Computed values

a substrate-free alpha-Al₂O₃ film (R3̄c corundum) with (101̄0) orientation and 8 layers of cations (indexed on a 4.8 × 4.8 × 13.0 Å cell, 2×1 cell, bare, doped with 2 Mg for Al and 1 O vacancy per 123 Å² cell, dopants in the second cation layer) was studied in PBEsol on r2SCAN+rVV10 geometries (remark: the same calculation in r2SCAN+rVV10 missed its lab check; includes a move of the O vacancy to the surface), where its segregation energy from the film's middle (negative if favorable) equals -0.434 eV per Mg.
Within r2SCAN on r2SCAN+rVV10 geometries, a T-phase (P42/nmc) HfO₂ (101) film with 6 layers of metal ions and vacuum on both sides (indexed with a = 3.6 Å, b = 3.6 Å, c = 5.2 Å, no adsorbates, Mg-doped in the second cation layer, 1 Mg on Hf sites and 1 O vacancy per 45 Å² cell) (remark: the same calculation in r2SCAN+rVV10 missed its lab check; the doped film is only metastable; includes the doped film's leaving its phase with the dopants in the middle) is found to have a segregation energy from the film's middle (negative if favorable) of 0.585 eV per Mg.